Simulation summary

| formula | space group | case | functional | result |
|---|---|---|---|---|
| NaIn2I3 | Immm | (001) surface, 7.2 Å film | PET-OMat-S (machine-learned potential) | E_surf 0.11 J/m² |
| Ba2ZnSi3 | Fmmm | Cu_Zn defect, 1/4 substitution | r2SCAN meta-GGA | substitution energy -0.07 eV |
| Y2Ni2Cu3(100) surface | C2/m | d_slab = 13.2 Å | r2SCAN+rVV10 | E_surf 1.39 J/m² |
| CaSnS2(101) surface | P4/nmm | d_slab = 7.6 Å | r2SCAN meta-GGA | computed VBM–CBM gap 1.68 eV |